Computed values

With r2SCAN on r2SCAN+rVV10 geometries, we obtain for a vacuum-separated ZrO2 (101) slab containing 6 cation planes and constructed from the tetragonal structure (space group P42/nmc) (indexed using lattice constants 3.6 × 3.6 × 5.2 Å, uncoated, 1 V_O and 2 Zr-site Dy per lateral cell of 45 Å², dopants confined to the second cation plane from the top) (remark: the same calculation in r2SCAN+rVV10 missed its lab check; the doped film is only metastable with the dopants in the middle) a segregation energy from the film's middle (negative if favorable) of -0.444 eV per Dy.